First-principles data

magnesium iridium silicide Mg<sub>2</sub>Ir<sub>5</sub>Si<sub>3</sub> [Cmc2<sub>1</sub>] by r2SCAN meta-GGA → iridium 5d occupation number per atom 8.2, centroid of the occupied Ir 5d PDOS (E<sub>F</sub> = 0) -3.48 eV, silicon 3p occupation number per atom 3.0, centroid of the occupied Si 3p PDOS (E<sub>F</sub> = 0) -5.11 eV
Cu<sub>10</sub>Zn intermetallic [C2/m] by r2SCAN meta-GGA → spectral extent of optical hyperbolicity 0.00 eV, mean interband ε″ (800–2500 nm) 3.1